Simulation summary

r2SCAN meta-GGA run on Ca3Al2P4 (C2/c, #15) finished: density = 2.47 g/cm³, energy above competing phases = -35 meV/atom, cohesive energy = 4.19 eV/atom; vs experimental value: density 2.474 g/cm³ (monoclinic, 200 K, calculated from X-ray cell)
VASP (PBEsol with hybrid band edges) run on SnS grown at 350 °C (anion share 1) with Tl at a doping level of 10^18.8 cm⁻³ (remark: an upper limit) finished: log10 of the compensating charge per cm³ = 12
r2SCAN+rVV10 run on TlIO4 (I41/a, #88) finished: volume = 17.7 Å³ per atom
HSE06 hybrid DFT run on Tl4OF2 (I-42m, #121) finished: computed band gap = 1.57 eV
r2SCAN meta-GGA run on Ni6BC (P21/m, #11) finished: magnetic moment = 0.00 μB per atom
r2SCAN+rVV10 run on Pt2PbBi2Sb (Pm) finished: volume = 25.5 Å³ per atom
VASP (RPBE) run on Rh3Au/Ir/Pd(111) finished: d-band centre = -1.65 eV, lowest exchange energy with the second layer = 0.20 eV, height of OH above the scaling line = -0.05 eV, overpotential of oxygen reduction = 1.25 V
r2SCAN+U run on CoAlO3 (R-3, #148) finished: magnetic moment = 0.00 μB per atom
r2SCAN+rVV10 run on Ca3La8N9H2(001) slab (C2/m, #12) finished: work function = 1.67 eV
r2SCAN+rVV10 run on CaCuN(101) slab (P42/mmc, #131) finished: surface energy = 1.42 J/m²
r2SCAN meta-GGA run on phenacite (Be2SiO4) finished: magnetic moment = 0.00 μB per atom
r2SCAN+rVV10 run on Sr2SnF6 (C2/m) finished: volume = 16.4 Å³ per atom
r2SCAN meta-GGA run on cubic double perovskite Pb2ScNbO6 finished: density = 8.01 g/cm³, energy above competing phases = 40 meV/atom, cohesive energy = 5.79 eV/atom
r2SCAN meta-GGA run on Li2SrCaH6 (Fm-3m, #225) finished: density = 2.41 g/cm³, energy above competing phases = 22 meV/atom, cohesive energy = 2.68 eV/atom
r2SCAN meta-GGA run on Mg4Cu3Bi4 (P-4m2, #115) finished: magnetic moment = 0.00 μB per atom
r2SCAN+U, with Ce⁴⁺ and U = 5 eV run on Ce2N2Te (I4/mmm, #139), U: 5, valence: 4 finished: position of the lowest empty 4f level by r2SCAN+U = 1.1 eV
r2SCAN meta-GGA run on K6Zn2O5 (P42/mnm, #136) finished: density = 2.85 g/cm³, energy above competing phases = 11 meV/atom, cohesive energy = 3.12 eV/atom
r2SCAN+rVV10 run on Pb2HfGeO6 (R3) finished: volume = 15.7 Å³ per atom
optB86b-vdW run on kyawthuite (BiSbO4) (C2/c) finished: formation energy = -1.49 eV per atom
HSE06 hybrid DFT run on CuThON (R3m, #160) finished: computed band gap = 3.21 eV
BEEF-vdW run on Sc4MgNi2Pd2 (I4/mmm, #139) finished: computed band gap = 0.00 eV
r2SCAN+rVV10 run on NaNbSeS (P63mc, #186) finished: magnetic moment = 0.00 μB per atom
r2SCAN meta-GGA run on LiSrPd (P63/mmc, #194) finished: formation energy = -0.39 eV per atom
r2SCAN+rVV10 run on YIr (Cmcm) finished: magnetic moment = 0.00 μB per atom